Calculated properties

monoclinic SbAs3Se6 (P21/m) by N12-SX -> theoretical smallest direct gap 1.145 eV
C40 tungsten silicide, +2% uniaxial strain along [0001], other dimensions held by HSE06 hybrid DFT -> theoretical smallest direct gap 1.122 eV, median energy of the optical transitions 3.850 eV